According to HSE06-D3//r2SCAN+rVV10, hexafluoroacetylacetone (enol) adsorbed on fluorinated wurtzite ZnO(10-10), with 11.9 F per nm² (molecular adsorbate, areal density 0.75 nm⁻²) (remark: not checked against measurements; the surface is metastable, as it has a lower form; at best metastable, as a reacted form is lower in r2SCAN+rVV10; a bond of the surface opens) has a ΔE_ads (negative means binding) of -0.82 eV.
According to ωB97M-V//r2SCAN+rVV10, adsorption structure of ZrCl₄ on bare, non-hydroxylated β-Ga₂O₃(010) (molecular adsorbate, areal density 0.73 nm⁻²) (remark: not checked against measurements; the surface is metastable, as it has a lower form; at best metastable, as a reacted form is lower in r2SCAN+rVV10; a bond of the surface opens) has a ΔE_ads (negative means binding) of -4.01 eV.
According to r2SCAN+rVV10, W(CO)₆ adsorbed on hydroxylated m-ZrO₂(-111), 4.5 bridging OH nm⁻² (molecular adsorbate, areal density 0.75 nm⁻²) (remark: not checked against measurements) has a ΔE_ads (negative means binding) of -0.73 eV.
According to RPBE//rev-vdW-DF2, Ir(acac)(CO)₂ on Ir(211) (acac: acetylacetonate) (remark: the same calculation in rev-vdW-DF2 missed its lab check) has a binding energy to the surface (negative if bound) of -1.97 eV and a formation energy ΔE_f with respect to solid iridium and gaseous CH₄, H₂O and H₂ of 8.40 eV.
At the rev-vdW-DF2//r2SCAN+rVV10 level, PhSH adsorbed on amorphous Al2O3 with 7.2 OH per nm² (molecular adsorbate, areal density 0.90 nm⁻²) (remark: not checked against measurements; one small patch, and a learned potential made the glass; the surface is metastable, as it has a lower form) shows a ΔE_ads (negative means binding) of -0.97 eV.
According to optB88-vdW//rev-vdW-DF2, CH₃* on Al/Ni-terminated NiAl(110) precovered with 8.5 CO/nm² (simulation cell of 0.94 nm² in the surface plane) (remark: the same calculation in rev-vdW-DF2 missed its lab check on clean surfaces) has a binding energy to the surface (negative if bound) of -1.45 eV and an adsorption energy penalty vs. the clean surface (positive = weaker binding) of 0.13 eV.
According to rev-vdW-DF2//r2SCAN+rVV10, SiH3(NEt2) adsorbed on bare monoclinic HfO2(-111) (molecular adsorbate, areal density 0.76 nm⁻²) (remark: not checked against measurements) has a ΔE_ads (negative means binding) of -1.45 eV.
According to RPBE, CF adsorbed on bare CoSi2(111), ending in a Si-Co-Si trilayer (coverage 0.91 per nm², intact) (remark: not checked against measurements; at best metastable, as a reacted form is lower in r2SCAN+rVV10; a bond of the surface opens) has a ΔE_ads (negative means binding) of -3.72 eV.
According to rev-vdW-DF2//r2SCAN+rVV10, Te(tBu)2 adsorbed on α-cristobalite SiO2(101) with 4.9 single silanols per nm² (molecular adsorbate, areal density 0.61 nm⁻²) (remark: the same calculation in r2SCAN+rVV10 missed its lab check) has a ΔE_ads (negative means binding) of -0.74 eV.
At the r2SCAN+rVV10 level, H₂ adsorbed on the Ru(0001)(2×2)-O surface with O in hcp hollows at 1/4 ML (molecular adsorbate, areal density 0.99 nm⁻²) (remark: not checked against measurements; partly dissociated, with a bond stretched by over 18%) shows a ΔE_ads (negative means binding) of -0.70 eV.
According to r2SCAN+rVV10, NH/Mo(110), clean surface (molecular adsorbate, areal density 0.89 nm⁻²) (remark: this method missed its lab check) has a ΔE_ads (negative means binding) of -5.98 eV.
According to ωB97M-V//r2SCAN+rVV10, N₂O on the 2×1 reconstructed Si(100) surface terminated by one F per dimer atom (molecular adsorbate, areal density 0.85 nm⁻²) (remark: not checked against measurements; at best metastable, as a reacted form is lower in r2SCAN+rVV10) has a ΔE_ads (negative means binding) of -0.45 eV.
According to rev-vdW-DF2//r2SCAN+rVV10, adsorbed H₂S on β-Si₃N₄(10-10) with surface densities of 4.5 nm⁻² NH₂ and 4.5 nm⁻² NH (molecular adsorbate, areal density 0.76 nm⁻²) (remark: not checked against measurements) has a ΔE_ads (negative means binding) of -0.44 eV.
At the RPA@PBEsol//r2SCAN+rVV10 level, atomic N adsorbed on TiN(111), with a full layer of O in the places of the next N, and H on one O in three (1.08 adsorbates per nm²) (remark: not checked against measurements; an idealized termination; a bond of the surface opens) shows a ΔE_ads (negative means binding) of -4.53 eV.
According to ωB97M-V//r2SCAN+rVV10, TaCl₅ on Si₀.₅Ge₀.₅(100)-(2×1):Cl, one Cl on every dimer atom (molecular adsorbate, areal density 0.82 nm⁻²) (remark: not checked against measurements; one random arrangement of the alloy) has a ΔE_ads (negative means binding) of -0.52 eV.
At the r2SCAN+rVV10//rev-vdW-DF2 level, CO on I/Rh(111) at an I precoverage of 4.0 atoms/nm² (simulation cell of 1.01 nm² in the surface plane) (remark: the same calculation in rev-vdW-DF2 missed its lab check on clean surfaces; the slab's lower magnetic state isn't used) shows a binding energy to the surface (negative if bound) of -2.12 eV and an adsorption energy penalty vs. the clean surface (positive = weaker binding) of 0.18 eV.